First-principles data

With optB88-vdW//rev-vdW-DF2, we obtain for the surface reaction Ni(CH₂CHCH₂)₂_ads → Ni(CH₂CHCH₂)_ads + CH₂CHCH₂_ads on Ni₂Al₃(101̄1), Al termination (remark: this method puts whole depositions too far uphill) an energy change of the surface reaction, each species adsorbed on its own of -0.88 eV. Calculations on the bond-breaking step that turns adsorbed CHCCHC into adsorbed CCHCC plus hydrogen adatom on Al/Ru-terminated RuAl(110) with r2SCAN+rVV10//rev-vdW-DF2 (remark: not checked against measurements; the slab's lower magnetic state isn't used) yield an energy change of the surface reaction, each species adsorbed on its own of -0.09 eV. Calculations on Zn(C₂H₅)₂* + WO₂Cl₂* → Zn(C₂H₅)₂Cl* + WO₂Cl* on W(110) with optB88-vdW//rev-vdW-DF2 (remark: this method puts whole depositions too far uphill; a pose with a barely broken bond is lower; a bond is so stretched that an adsorbate may be little more than its pieces) yield an energy change of the surface reaction, each species adsorbed on its own of 0.95 eV. With optB88-vdW//rev-vdW-DF2, we obtain for the reaction HfCp(NH)Cl2* → HfCpNCl2* + H* on Hf/N-terminated HfN(100) (remark: this method puts whole depositions too far uphill) an energy change of the surface reaction, each species adsorbed on its own of 0.35 eV.